Computed values

HSE06 ΔSCF on r²SCAN+rVV10 geometries gives an F atom (bonded to Mo; F-Mo 1.84 Å) of intact adsorbed MoF6 on bare monoclinic-phase HfO2 (001) substrate (surface coverage 0.95 nm⁻²) (remark: its lab check passed, but had no case like this; the surface is metastable, as it has a lower form; partly dissociated, with a bond stretched by over 18%; at best metastable, as a reacted form is lower; a bond of the surface opens; less sure, as electrons probably drifted into a level that the hole pulls down) a core-level F 1s binding energy (from the vacuum level of the adsorbate-free surface, calibrated to one measured line) of 690.69 eV.